First-principles data

- SiO<sub>2</sub>(101) (α-cristobalite, 4.9 single silanols/nm²), band of the O-C stretch of CH3 bonded to O (mixed with the skeletal bend at Si bonded to C and three O; 2 modes per cell) at the reacting site after the step O-H* + SiPh(OMe)3 → O-SiPh(OMe)2* + MeOH, cell area 1.6 nm²: PBEsol (remark: the product may have lower forms) average length of the stretching bonds 1.433 Å
- clean (2 × 1) Si(001) surface, band of the Si-H stretch of SiH2 bonded to two Si (2 modes per cell) at the reacting site after the step Si2H6(g) → Si2H5* + H* (at the two atoms of one dimer (bare Si and bare Si)), cell area 2.4 nm²: r2SCAN+rVV10 (remark: the product may have lower forms) average length of the stretching bonds 1.488 Å, Cartesian interatomic force constant along the bond 16.5 eV/Å²